DFT results

| formula | space group | system | method | remark | result |
|---|---|---|---|---|---|
| gaseous difluoromethane (CH2F2) | - | C atom (bonded to 2 H and 2 F), isolated molecule | HSE06 ΔSCF on r2SCAN+rVV10 geometries | - | core-level C 1s binding energy (from the vacuum level, calibrated to one measured line) 296.44 eV; core-level C 1s binding-energy shift (relative to C bonded to 4 H in gaseous CH4) 5.60 eV |
| cubic RuAl (ruthenium monoaluminide) | Pm-3m, No. 221 | interstitial fluorine atom, most stable site, F next to 2 Al and 2 Ru, F taken from F2 gas | RPBE on rescaled r2SCAN geometries | not checked against measurements | solution energy (without zero-point energy) 1.35 eV; solution energy (with zero-point energy from r2SCAN) 1.38 eV |
| a-InGaZnO4 obtained at a quenching rate of 3 K ps⁻¹ | - | Ga atom (bonded to 4 O; 3.76 Å from the defect) at an O vacancy (charge 0; the missing O was bonded to 3 In; nearest metals In at 1.9 Å, In at 2.0 Å, In at 2.1 Å, Zn at 2.9 Å and Ga at 3.4 Å) | r2SCAN | such values missed their lab check; a learned potential made the glass | quadrupole coupling C_Q of ⁷¹Ga -18.3 MHz; field-gradient asymmetry η 0.60 |
| diamond cubic elemental silicon | Fd-3m, No. 227 | pair made of an interstitial copper atom and a substitutional zinc atom, in its lowest form at each charge | HSE06 | - | relaxation volume (charge -1, Fermi level at the valence band top) 7.7 Å³; relaxation volume (charge -1, Fermi level at the conduction band bottom) 10.5 Å³; slope of the formation energy with tensile biaxial strain in the (001) plane (charge -1, Fermi level at the valence band top) -59 meV/%; slope of the formation energy with tensile strain under uniaxial stress along [110] (charge -1, Fermi level at the valence band top, minimum over orientations) -38 meV/%; slope of the formation energy with tensile strain under uniaxial stress along [110] (charge -1, Fermi level at the valence band top, maximum over orientations) -17 meV/% |
| alpha-aluminum(III) oxide | - | pair made of a nitrogen atom occupying an oxygen lattice site and a carbon atom occupying an oxygen lattice site, charge -1, atom: N with 3 Al at 1.83 to 1.91 Å and 1 C at 1.85 Å, part of the defect | PBEsol ΔSCF on r2SCAN geometries | such values missed their lab check | core-level N 1s binding-energy shift (relative to N on O's site at charge -1) 1.25 eV |
| PFCl2⁻(g) → PFCl⁻(g) + Cl(g) | - | - | ωB97M-V//ωB97X-D3(BJ) | not checked against measurements | dissociation energy at 0 K 3.37 eV |
| [Mn(SO4)(H2O)5] in aqueous solution | - | octahedral, sextet, ligand bound by 1 sulfuryl O; ligand, in any protonation state: sulfate | B3LYP-D4/C-PCM with no outer waters | - | bond length from Mn to the ligand's sulfuryl O 2.137 Å; shortest bond length from Mn to water 2.223 Å; longest bond length from Mn to water 2.237 Å |
| cation–anion codoped Pca2₁ ZrO2 (Ga on 6.25% of cation sites, F on 3.12% of anion sites) | - | stress-free, one quasi-random Zr30Ga2O62F2 cell | HSE06 | - | mean static permittivity (at fixed strain) 24.7; static permittivity along the long axis a (at fixed strain) 20.5; static permittivity along b (at fixed strain) 26.5; static permittivity along the polar axis c (at fixed strain) 27.2 |
| the reaction CH2NCH* → CH2* + HCN* on Hf/N-terminated HfN(100) | - | - | rev-vdW-DF2 | not checked against measurements; the program warned about an electronic state | reaction energy (each species adsorbed separately) -0.11 eV |
| O_i defect in amorphous In-Zn oxide, cation ratio In:Zn = 5:1 | - | at a site where it rests at charge 0 as a peroxide ion, with O bonded to In at 2.26 Å, In at 2.33 Å, and O bonded to Zn at 2.06 Å, In at 2.29 Å, In at 2.36 Å | HSE06 (relaxed in HSE06) | a learned potential made the glass; not checked against measurements, and a related check on crystals missed; one site in one model | transition level below conduction band (0/-1) 0.12 eV; transition level below conduction band (-1/-2) 0.78 eV; transition level above valence band (0/-2) 1.39 eV; transition level above valence band (0/-1) 1.72 eV; transition level above valence band (-1/-2) 1.05 eV |
| atomic H adsorbed on TiN(111), with a full layer of F in the places of the next N | - | coverage 1.08 per nm² | r2SCAN+rVV10 | an idealized termination; a bond of the surface opens | net Bader charge on the adsorbate -0.46 e; work function change on adsorption 0.27 eV; magnitude of the adsorbate's Hirshfeld spin moment 0.00 μB |
| atomic H adsorbed on Ru(0001), with a full layer of H in fcc hollows | - | coverage 0.99 per nm² | vdW-DF2 | not checked against measurements | adsorption energy (negative if bound) -1.97 eV; adsorption energy (against half a free H2 molecule) 0.48 eV |
| clean Mo(110) | - | O atom (bonded to H and C, and to Mo of the surface) of intact adsorbed EtCOOH, coverage 0.89 per nm² | PBEsol ΔSCF on r2SCAN+rVV10 geometries | its lab check passed, but had no case like this | core-level O 1s binding energy (from the Fermi level, calibrated to one measured line) 533.52 eV |
| interstitial Li in amorphous TiN | - | relaxed from the largest voids, mean over sites | r2SCAN | a learned potential made the glass | Bader charge of Li (at the easiest hop's saddle) 0.85 e; Bader volume of Li (at the easiest hop's saddle) 3.0 Å³; magnetic moment of Li (at the easiest hop's saddle) 0.0 μB; distance from Li to its nearest atom (at the easiest hop's saddle) 1.97 Å |
| the reaction H2O* + I* → HI* + OH* on Si-terminated IrSi(011) (axes b < a < c) | - | - | optB88-vdW//rev-vdW-DF2 | not checked against measurements | reaction energy (each species adsorbed separately) 0.42 eV |
| wurtzite-structure Al0.67Sc0.33N with 8.33% of its cation sites occupied by Y | - | (0001) film at 0% biaxial strain, one quasi-random Al28Sc16Y4N48 cell | PBEsol | not checked against measurements | longitudinal sound speed along c at open circuit 7.99 km/s |
| amorphous SiO2 with 4.1 OH per nm², carrying the product of O-H* + Ru(EtCp)(dmpd) → O-Ru(EtCp)* + Hdmpd | - | reaction Ru(EtCp)* + H2 → RuH(EtCp)* + H* (with that H on an atom that held the fragment), 1.45 nm² cell | r2SCAN+rVV10 | one patch of a glass that a learned potential made; the precursor's own reaction is doubtful; the product is barely a minimum; the reference surface isn't in its lowest form; the reference surface relaxed to a lower form; the slab has a lower form | length of the new H-O bond in the product 1.04 Å; length of the new Ru-H bond in the product 1.70 Å |
| isolated Ge⁰–La⁰ atom pair | - | lowest electronic state found, the interaction energy over the bare nuclei's repulsion | scalar-relativistic r2SCAN | not checked against measurements | screening function (0.3 Å apart) 0.120; screening function (0.35 Å apart) 0.0951; screening function (0.4 Å apart) 0.0751; screening function (0.45 Å apart) 0.0592; screening function (0.5 Å apart) 0.0478; screening function (0.6 Å apart) 0.0323 |
| gas-phase dissociation GeH(OMe)2 → Ge(OMe)2 + H | - | - | CCSD(T)//ωB97X-D3(BJ) | not checked against measurements | bond dissociation energy at 0 K 1.06 eV |
| binding of the C5H7O2⁻ anion to [Pd(H2O)4]²⁺ yielding [Pd(C5H7O2)(H2O)2]⁺ + 2 H2O in water | - | ligand, in any protonation state: acetylacetonate | DLPNO-CCSD(T)/CBS//B3LYP-D4 plus ωB97M-V/SMD solvation with no outer waters | the same calculation in ωB97M-V/SMD missed its lab check; the method's mean absolute error on like measurements is 9.5 log units; a structure keeps a stray imaginary mode | log10 of the binding constant at 25 °C 29.5 |
| Na | P63/mmc | r2SCAN structure | HSE06 | - | product ρλ of resistivity and mean free path (constant mean free path, along a) 14.3 ×10⁻¹⁶ Ω m²; product ρλ of resistivity and mean free path (constant mean free path, along c) 14.3 ×10⁻¹⁶ Ω m²; product ρλ of resistivity and mean free path (constant mean free path, from the conductivity's mean over directions) 14.3 ×10⁻¹⁶ Ω m² |
| gas-phase reaction MoF5Cl → MoF5 + Cl | - | - | a collision-limit estimate on r2SCAN-D4//PBE0-D3(BJ) | not checked against measurements | log10 of an upper bound on the high-pressure rate constant in s⁻¹ (200 °C) -9.7; log10 of an upper bound on the high-pressure rate constant in s⁻¹ (300 °C) -4.9; log10 of an upper bound on the high-pressure rate constant in s⁻¹ (400 °C) -1.6 |
| gas-phase dissociative electron attachment e⁻ + Sn(vinyl)4 → Sn(vinyl)3⁻ + C2H3 | - | - | B2GP-PLYP-D3(BJ)//ωB97X-D3(BJ) | not checked against measurements | thermochemical threshold energy at 0 K 1.30 eV |
| uncovered Mo(110) vs. NH2/NH-terminated amorphous Si3N4 (4.3 and 4.3 per nm² respectively) | - | initial uptake of tetrakis(dimethylamido)molybdenum after the inhibitor (dimethylamino)trimethylsilane (100 Pa; a full layer wherever it stays), precursor at 10 Pa | transition-state theory on rev-vdW-DF2//r2SCAN+rVV10 (no better than guessing on published processes) | this method missed its lab check on sticking probabilities; first steps on ideal surfaces, not a film's selectivity; one patch of a glass that a learned potential made; the reference surface relaxed to a lower form; the slab has a lower form; this approach missed its lab check on selectivity; uptake on Mo(110) may be too high | log10 of the uptake rate on Mo(110) over that on Si3N4 (150 °C) -11.5; log10 of the uptake rate on Mo(110) over that on Si3N4 (250 °C) -9.8; log10 of the uptake rate on Mo(110) over that on Si3N4 (350 °C) -8.6 |